DFT results

cubic GaAs (F-43m, No. 216), interstitial Li at the perfect screw dislocation, Burgers vector 1/2⟨110⟩, line along ⟨110⟩, core structure: glide set, reconstructed with a double period, one defect per 16.0 Å of line by r2SCAN meta-GGA (remark: this method missed its lab check in Si) → dislocation binding energy with the Fermi level at the middle of the band gap, positive if attractive, defect charge +1 in the bulk and 0 at the dislocation core 0.67 eV, dislocation binding energy of the defect with charge +1, positive if attractive 0.51 eV
Si (Fd-3m), interstitial He at the Lomer edge dislocation, Burgers vector 1/2⟨110⟩, line along ⟨110⟩, glide plane (001), core structure: 5/7 ring, one defect per 15.4 Å of line by HSE06 on r²SCAN geometries (remark: the same calculation in r2SCAN missed its lab check; the crystal between the cell's cores is strongly sheared) → dislocation binding energy of the defect with charge 0, positive if attractive 0.66 eV
SiC (F-43m), interstitial Na at the Si core of the 90° Shockley partial, Burgers vector 1/6⟨112⟩, line along ⟨110⟩, glide plane (111), core structure: glide set, with the double-period reconstruction, one defect per 12.3 Å of line by dielectric-dependent r²SCAN hybrid on r²SCAN geometries (remark: the same calculation in r2SCAN missed its lab check in Si) → dislocation binding energy of the defect with charge +1, positive if attractive 3.23 eV
cubic Ge (Fd-3m, No. 227), interstitial C at the perfect screw dislocation, Burgers vector 1/2⟨110⟩, line along ⟨110⟩, core structure: glide set, reconstructed with a double period, one defect per 16.1 Å of line by r2SCAN meta-GGA (remark: this method missed its lab check in Si) → binding energy to the dislocation (positive = attractive) at a Fermi level 0.05 eV above the VBM 2.20 eV, binding energy to the dislocation (positive = attractive) at a Fermi level 0.15 eV above the VBM 2.30 eV
InP (F-43m), Mn on In's site at the P core of the perfect 60° dislocation, Burgers vector 1/2⟨110⟩, line along ⟨110⟩, glide plane (111), core structure: glide set, with a 5/7 ring and a single period, one defect per 16.7 Å of line by HSE06 on r²SCAN geometries (remark: the same calculation in r2SCAN missed its lab check in Si; the core shifts or is rebuilt, so it depends on the defects' spacing) → dislocation binding energy of the defect with charge 0, positive if attractive 1.01 eV
AlAs (F-43m), Be on Al's site at the As core of the 30° Shockley partial, Burgers vector 1/6⟨112⟩, line along ⟨110⟩, glide plane (111), core structure: glide set, with its core atoms paired along the line, one defect per 16.1 Å of line by r2SCAN meta-GGA (remark: this method missed its lab check in Si; includes the potential of a charged line, which depends on the cell) → dislocation binding energy of the defect with charge -1, positive if attractive 0.31 eV
hexagonal GaN (P63mc, No. 186), interstitial Be at the threading mixed (a+c) dislocation, Burgers vector 1/3⟨11-23⟩, line along [0001], glide plane (1-100), lowest core structure found, one defect per 10.4 Å of line by r2SCAN meta-GGA (remark: this method missed its lab check in Si; may not be converged with the cell's size; the clean core glided as it trapped holes) → binding energy to the dislocation (positive = attractive) at a Fermi level 0.5 eV above the VBM 3.57 eV, binding energy to the dislocation (positive = attractive) at a Fermi level 1.99 eV above the VBM 5.47 eV
cubic GaP (F-43m, No. 216), Ni on Ga's site at the Ga core of the perfect 60° dislocation, Burgers vector 1/2⟨110⟩, line along ⟨110⟩, glide plane (111), core structure: glide set, with a 5/7 ring and a single period, one defect per 15.4 Å of line by r2SCAN meta-GGA (remark: this method missed its lab check in Si) → binding energy to the dislocation (positive = attractive) at a Fermi level 0.22 eV above the VBM 0.92 eV, binding energy to the dislocation (positive = attractive) at a Fermi level 1.11 eV above the VBM 0.82 eV